* Si dangling bond back-bonded to three C atoms near the interface of SiO2 on the polar faces of 4H-SiC (model 3), 0.6 Å into the 4H-SiC from interface 1, the Si face, (0001), of 4H-SiC against SiO2, total charge +1, reaction: Si-H + H in a bond of the channel → bare Si + H2: r²SCAN + transition-state theory with a kT/h prefactor (remark: one path at one site in one model; the same calculation in HSE06 missed its lab check) lg(k_f/s⁻¹), ZPE-corrected, at 125 °C -0.2, lg(k_f/s⁻¹), ZPE-corrected, at 400 °C 5.4, log10(k_rev/s⁻¹) with zero-point energy correction at 125 °C -0.6, log10(k_rev/s⁻¹) with zero-point energy correction at 400 °C 5.1